An In atom (bonded to 6 O; 3.09 Å from the defect) at interstitial H (charge +1; as a hydroxyl; nearest metals In at 2.6 Å, In at 2.7 Å, In at 2.7 Å, In at 2.8 Å and In at 2.9 Å) in non-crystalline In-Zn oxide of metal composition In:Zn = 1:1 was studied in DFT (r2SCAN) (remark: such values missed their lab check, which had only other elements; a learned potential made the glass), where its QCC C_Q for In-115 equals 150 MHz and its EFG asymmetry parameter η equals 0.38.
Within DFT (r2SCAN), an In atom (bonded to 5 O; 3.10 Å from the defect) at an O vacancy holding one H (charge -1; as H on metal; the missing O was bonded to 3 In and 1 Ga; nearest metals Ga at 1.9 Å, In at 2.4 Å, In at 2.6 Å, In at 2.7 Å and In at 3.1 Å) in non-crystalline In-Ga oxide of metal composition In:Ga = 1:1 (remark: such values missed their lab check, which had only other elements; a learned potential made the glass; it may ionize in a larger cell; metals trap two of the electrons, and in HSE06 such forms are almost never as stable as charge +1; includes a lasting rearrangement of the glass) is found to have a QCC C_Q for In-115 of 289 MHz and an EFG asymmetry parameter η of 0.62.
Within DFT (r2SCAN), an In atom (bonded to 6 O at 2.09 to 2.49 Å) in non-crystalline In-Zn oxide of metal composition In:Zn = 5:1 (quenched, defect-free, sample ID 5) (remark: such values missed their lab check, which had only other elements; a learned potential made the glass) is found to have a QCC C_Q for In-115 of -183 MHz and an EFG asymmetry parameter η of 0.02.
An In atom (bonded to 6 O at 2.10 to 2.33 Å) in amorphous phase of In-Ga-Zn-O with 2:1:2 cation stoichiometry (quenched, defect-free, sample ID 7) was studied in DFT (r2SCAN) (remark: such values missed their lab check, which had only other elements; a learned potential made the glass), where its QCC C_Q for In-115 equals -218 MHz and its EFG asymmetry parameter η equals 0.31.